Computed values

[Mn(H₂PO₄)(H₂O)₅]²⁺(aq), octahedral, quintet, ligand bound by 1 phosphoryl O, protonated at phosphoryl O ×2; ligand, in any protonation state: phosphate by B3LYP-D4/C-PCM with no outer waters -> Mn–O bond length to the phosphoryl donor 1.845 angstrom, distance from Mn to the nearest coordinated water oxygen 1.975 angstrom, longest Mn–O(H2O) bond 2.200 angstrom